According to r2SCAN+U, monoclinic yttrium nickelate [P2_1/c] has a largest atomic moment of 1.48 μB, a magnetisation of 0.22 T and a lead of parallel spins over the best other order of 29 meV per magnetic atom. Measurements on it find an ordered moment of 1.4 μB (monoclinic perovskite, for Ni, Ni2+ site of charge-disproportionated structure).